Simulation summary

Formula	Case	Functional	Remark	Vacuum level (VL) shift due to the adsorbate, referenced to the adsorbate-free surface [eV]
bare TiO2 anatase (101) surface	reacted SiCl4 (split into Cl3Si (on O and Ti) and Cl (on Ti)), surface concentration Γ = 0.86 nm⁻²	r²SCAN on r²SCAN+rVV10 geometries	other products may be lower	0.18
amorphous HfO2 bearing 6.7 OH groups per square nanometer	intact adsorbed NbCl5, surface concentration Γ = 0.84 nm⁻²	r²SCAN on r²SCAN+rVV10 geometries	one small patch, and a learned potential made the glass; a bond of the surface opens	1.66
α-quartz-type SiO2(10-10) with a vicinal silanol density of 7.6 per nm²	adsorbed product of the step O-H* + AlMe3 → O-AlMe2* + CH4, surface concentration Γ = 0.76 nm⁻²	r²SCAN on r²SCAN+rVV10 geometries	the product may have lower forms	0.15